MnBa2H7 in Cm, fixed Ba2ReH7 cell by HSE06 => calculated minimum vertical band gap 2.803 eV
CuSi2P3 in Imm2, at 3 GPa by HSE06 => calculated minimum vertical band gap 0.265 eV
aluminum(III) oxide in C2/m by GW (G0W0 from PBEsol) => calculated minimum vertical band gap 7.240 eV; vs experiment: Al2O3 (sapphire, R-3c): band gap = 9.0 eV
elemental fluorine in P63/m, at 1 GPa by PBEsol+D3(BJ) => calculated minimum vertical band gap 3.155 eV